DFT results

Formula  Space group  Theory  Remark  Magnetic moment per atom [μB/atom]
Ba2GeSiP4  Cmc21  r2SCAN  -  0.00
fluorite-type BaCl$_{2}$  -  r2SCAN  -  0.00
NbSbSe$_{4}$  P3  r2SCAN+rVV10  the magnetic order is undecided  0.15
Ag3RhHfO5  C2/m  r2SCAN  -  0.00
VSi$_{2}$  Fddd  r2SCAN  -  0.00
KAuCl₄  Cmcm  HSE06  -  0.00
Li$_{4}$Co$_{2}$PO$_{4}$F$_{5}$  Cmc2$_{1}$  r2SCAN+U  -  0.00
CrMo$_{3}$C$_{3}$  Pmm2  r2SCAN  -  0.02
Cr5Sn  C2/m  r2SCAN  -  0.00
Ir$_{3}$Cr$_{2}$Ti  P2/c  r2SCAN  -  0.00
InScRb$_{2}$F$_{6}$  Fm$\bar{3}$m  r2SCAN  -  0.00
Ru$_{2}$O$_{5}$  Pnma  r2SCAN  -  0.00
Sc$_{4}$As$_{3}$  P4/nmm  r2SCAN+rVV10  the magnetic order is undecided  0.07
ScSi$_{3}$N$_{5}$  Pna2$_{1}$  r2SCAN  -  0.00
CaSr$_{3}$H$_{6}$F$_{2}$  F$\bar{4}$3m  r2SCAN  -  0.00
HfMnZn2  P63/mmc  r2SCAN  -  0.00
Co$_{3}$Hf$_{2}$Si  P6$_{3}$/mmc  r2SCAN  -  0.00
VFeO$_{4}$  P$\bar{4}$2$_{1}$m  r2SCAN+U  -  0.00
LaSc(BH4)6  R32  r2SCANh  -  0.00
In3O4  Immm  r2SCAN  -  0.00
NiTiY  P4/nmm  r2SCAN  -  0.00
Y₄MnFe₃O₁₂  P2₁/c  r2SCAN  -  0.00
CsAgF6  R-3  r2SCANh  -  0.00
Mn$_{2}$CoO$_{5}$  P2$_{1}$  r2SCAN+U  -  0.75